DFT results

With HSE06 on r²SCAN geometries, we obtain for an O atom (bonded to 1 In and 2 Ga; 3.42 Å from the defect) at an O vacancy (charge +2; the missing O was bonded to 1 In, 2 Ga and 1 Zn; nearest metals Ga at 2.2 Å, Ga at 2.2 Å, In at 2.3 Å, Zn at 2.7 Å and In at 3.3 Å) in InGaZnO4 in the amorphous state (remark: such values missed their lab check; a learned potential made the glass) a ¹⁷O quadrupolar coupling constant C_Q of 6.38 MHz.
With rev-vdW-DF2, we obtain for the reaction TiF* → Ti* + F* on Si-terminated C54-TiSi2(111) (remark: this method missed its lab check) an activation energy (Ea) relative to the adsorbed reactant state of 1.03 eV.
Calculations on the point defect Cr_In in c-indium oxide (charge +1, spin 1, on the In site with 6 O at a mean 2.19 Å, about C2 symmetry, nucleus: In with 6 O at 2.16 to 2.30 Å, 3.35 Å from the atom with the most spin, mean of 2 alike) with HSE06 hybrid DFT (remark: the isotropic part lacks core polarization) yield an isotropic hyperfine coupling constant a_iso for ¹¹⁵In of 38.8 MHz and a ¹¹⁵In anisotropic HF coupling A_aniso (A∥ = A_iso + 2A_aniso) of 1.21 MHz.
Calculations on a regular C-C bond near the interface of SiO2 on the polar faces of 4H-SiC (model 4) (1.1 Å into the 4H-SiC from interface 1, the Si face, (0001), of 4H-SiC against SiO2) with r2SCAN meta-GGA (remark: one site in one model; shallow levels aren't counted) yield a stable charge state across the 4H-SiC band gap of 0.00 e.
With ωB97M-V//r²SCAN+rVV10, we obtain for a freestanding WSe2 monolayer with adsorbed HfCl4 (coverage 0.66 per nm², intact) (remark: not checked against measurements) an adsorbate binding energy Eb (more negative = stronger binding) of -0.56 eV.
Calculations on an O atom (neighbours Ga at 1.84 Å (which has 5 O), Ga at 1.86 Å (4 O), Ga at 1.97 Å (6 O)) in Ga2O3 in the amorphous state (defect-free, quenched sample 3, 1 eV broadening, energy scale calibrated to ZnO's measured peak) with LAK with a full core hole on r²SCAN geometries (remark: not checked against measurements; a learned potential made the glass) yield an O K-edge σ_abs at peak 1 of 2 of 1.27 Mb and an O K-edge XANES peak height (absolute cross section, 2nd of 2 peaks) of 0.95 Mb.
With harmonic transition-state theory on r²SCAN+rVV10//rev-vdW-DF2, we obtain for the step in which adsorbed MoO2I2 and adsorbed B react to give adsorbed MoO2I and adsorbed BI on Mo(321) (remark: the same calculation in rev-vdW-DF2 missed its lab check on barriers; only an estimate, as no saddle converged) a log10 of the forward rate constant in s⁻¹ at 200 °C, per site at unit coverages of -2.6, a log10 of the forward rate constant in s⁻¹ at 300 °C, per site at unit coverages of 0.2 and a log10 of the forward rate constant in s⁻¹ at 400 °C, per site at unit coverages of 2.2.
With PBEsol + Landauer transport, we obtain for the Σ51 (551)[1-10] symmetric tilt grain boundary in bcc W (remark: the same calculation in r2SCAN missed its lab check) an ASR (area-specific resistance) of 1.09 fΩ m², a mean electron reflectivity of 49.2 % and a Landauer conductance per unit area of 0.4532 ×10¹⁵ S/m².
Calculations on Co-doped antipolar orthorhombic Pbca ZrO2 with 9.38% Co on the cation sites and 4.69% charge-compensating O vacancies on the O sites (stress-free, one quasi-random Zr29Co3O61 cell) with r2SCAN meta-GGA (remark: not checked against measurements) yield a theoretical VBM–CBM gap (counting any defect levels) of 1.43 eV.
With rev-vdW-DF2//r²SCAN+rVV10, we obtain for InMe3 adsorbed on a free monolayer of MoS2 (coverage 0.72 per nm², intact) (remark: not checked against measurements) an adsorbate binding energy Eb (more negative = stronger binding) of -0.52 eV.
Calculations on the aqueous cleavage of the Si-Si bond of Si(OSiH3)3-SiH3 (a cluster model of silicon under its native oxide) by F⁻ (3 further explicit waters, etchant at 1 mol/L, associative path) with ωB97M-V/SMD//B3LYP-D4 (remark: this method missed its lab check) yield a Gibbs energy change ΔG for forming the prereaction complex from the separated reactants at 25 °C of 46.3 kJ/mol, a G(first intermediate, adduct) − G(separated reactants) at 25 °C of 28.0 kJ/mol, a G_rel of the second TS (Si–Si bond rupture, 25 °C, zero at the isolated reactants) of 61.3 kJ/mol, a relative free energy of the bond-cleaved second intermediate bearing a new group on its center (25 °C, sum of isolated reactants set to zero) of 41.2 kJ/mol, a free energy of the H-transfer transition state TS3 relative to the isolated reactants at 25 °C of 64.8 kJ/mol and a ΔGPC relative to isolated reactants (T = 25 °C) of -87.4 kJ/mol.
With transition-state theory on r²SCAN-D4//PBE0-D3(BJ), we obtain for the gas-phase reaction AlMe2(O2CH) → AlHMe2 + CO2 (remark: not checked against measurements; the saddle lies below the separated products) a log10(k∞/s⁻¹) at 200 °C of -5.5, a log10(k∞/s⁻¹) at 300 °C of -2.1 and a log10(k∞/s⁻¹) at 400 °C of 0.3.
With CCSD(T)//ωB97X-D3(BJ), we obtain for the gas-phase dissociative electron attachment e⁻ + SiMe(OH) → Si(OH)⁻ + CH3 (remark: not checked against measurements) a thermochemical reaction threshold ΔE(0 K) of 2.74 eV.
Calculations on H + ZrCl4 → HCl + ZrCl3 (abstraction, gas phase) with PW6B95-D3(BJ)//ωB97X-D3(BJ) (remark: the same calculation in ωB97M-V missed its lab check on transition metals' reaction enthalpies) yield a ΔHr(T = 298 K) of 47.2 kJ/mol.
With transition-state theory on optB88-vdW//r²SCAN+rVV10, we obtain for the reaction hexyne → C6H9* + H* (by C-H scission; hexyne = 3-hexyne) on bare Co(0001) (0.84 nm² cell, gas at 10 Pa) (remark: r2SCAN+rVV10 missed its lab check on sticking probabilities) an Arrhenius activation energy Ea with the adsorbed state as initial state, T = 250 °C of 0.49 eV, a decadic logarithm of the rate coefficient in s⁻¹ for reaction out of the adsorbed state at 250 °C of 8.7, a log kb (base 10, backward reaction, s⁻¹) at 250 °C of 9.1 and a log10 of the reaction probability at 250 °C of 0.0.
Calculations on aniline adsorbed on a free monolayer of WS2 (coverage 0.72 per nm², intact) with HSE06-D3//r²SCAN+rVV10 (remark: not checked against measurements) yield an adsorbate binding energy Eb (more negative = stronger binding) of -0.88 eV.